When a neutral P vacancy defect in ScCu₄P₂ (P4₂/mnm) (28-atom supercell, referenced to the pure elements) is calculated with PET-OMat-S (machine-learned potential), the ΔEf is 1.96 eV. We ran GGA-PBEsol on a neutral W-on-As antisite defect (8-fold site) in WAs₂ (tungsten diarsenide) (C2/m) (As-rich environment, 36 atoms per supercell) and found that its ΔEf is 2.77 eV. When a neutral Mo vacancy in NbW4Mo (P3m1) (36-atom cell, from the pure elements) is calculated with r²SCAN (remark: doubtful), the ΔEf is 4.49 eV. We ran LDA on a neutral Si vacancy in BaNi2Si (P63/mmc) (32-atom cell, from the pure elements) (remark: doubtful: it includes the strain energy of another functional's geometry) and found that its ΔEf is 3.77 eV.